RbSF5 (Pnma, orthorhombic) by DD-r2SCANH with spin-orbit coupling => calculated energy band gap 9.62 eV
SrPt3As (P4mm, tetragonal) by DFT (r2SCAN) => formation enthalpy -0.78 eV per atom